Compound & Symmetry & System & Theory & net magnetic moment μ [μB/atom] \\
\hline
PtNi$_{5}$ & C2/m, #12 & - & r2SCAN meta-GGA & 0.70 \\
VSn4S9Se & P3m1 & +1.2% biaxial strain in the (0001) plane & DFT (PBEsol) & 0.07 \\
Heusler MnRu$_{2}$Si & Fm$\bar{3}$m, #225 & - & DFT (PBEsol) & 0.75 \\
RhCo11 & Pmm2 & at 10 GPa & DFT (PBEsol) & 1.46 \\
NbMnIrNi & Pmm2, #25 & [100] axis strained uniaxially by +1% & DFT (PBEsol) & 0.00 \\
FeCoNi2 & Pmm2 & +2.4% biaxial strain in the (100) plane, other dimensions held & DFT (PBEsol) & 1.39 \\
1T-VTe2 & P-3m1 & on the lattice of PtTe2 & DFT-LDA & 0.51 \\
W3ReSe8 & P-6m2 & - & HSE06 hybrid DFT & 0.08 \\
MgMn & Pm$\bar{3}$m, #221 & keeping the LiMg lattice & DFT (PBEsol) & 1.92 \\
Co$_{3}$Pd & C2/m, #12 & ferromagnetically ordered & DFT (PBEsol) & 1.36 \\
Ru$_{3}$Nb$_{3}$CN$_{5}$ & P4mm, #99 & - & AM05 & 0.00 \\
CrFeCl$_{4}$ & Cm, #8 & - & vdW-DF2 & 1.32 \\